Simulation summary

1. underdense amorphous InGaZnO$_{4}$ of density 4.75 g/cm³, In atom (neighbours O at 2.12, 2.15, 2.17, 2.25 and 2.43 Å; H at 1.91 Å; nearest metal Zn at 3.01 Å; 1.91 Å from the defect) at an O vacancy holding two H (charge 0; as two H on metals; the missing O was bonded to 2 In and 1 Ga; nearest metals Ga at 1.7 Å, In at 2.0 Å, In at 2.4 Å, Ga at 3.3 Å and Zn at 3.8 Å): r²SCAN (remark: not checked against measurements; a learned potential made the glass; with the core hole its sign may differ) In 1s BE shift (initial state only) vs. mean In BE of the defect-free film 0.05 eV, In 1s BE shift (initial state only, same atom, defective minus pristine) -0.17 eV